Computed values

Formula & Symmetry & Case & Method & Result \\
\hline
Na$_{2}$O$_{11}$Si$_{5}$ & Cmc2$_{1}$ & - & r2SCAN & ρ$_{calc}$ 2.37 g/cc; formation energy with respect to competing phases 7 meV per atom; cohesive energy per atom 6.02 eV per atom \\
(211)-oriented Ge$_{7}$Ir$_{2}$Ru surface & I4/mmm & - & r2SCAN & surface energy σ 1.09 J/m² \\
BeSiB2N4 & Pc & - & HSE06 & calculated band gap 6.35 eV \\
Ga$_{2}$Lu$_{2}$OS$_{6}$Sr & P312 & - & a fit to the RPA's screening (on r²SCAN's bands) & screening wave vector 1.25 Å⁻¹ \\
MnO$_{10}$Ti$_{4}$ & I4$_{1}$/a & - & r²SCAN+U & formation enthalpy -2.98 eV per atom \\
K3ScBr6 & P21/c & - & r²SCAN+rVV10 & modulus of rigidity (G) 7 GPa; Young's modulus (Y) 18 GPa \\
Ca5Cu2Ga2As4S2 & R-3m & - & r2SCAN & ε$_{∞}$ (r2SCAN) 9.65 \\
Cu₃O₂(BO₃) & P2₁/c & (1 0 1̄) face & r²SCAN+U+rVV10 & surface energy σ 1.01 J/m² \\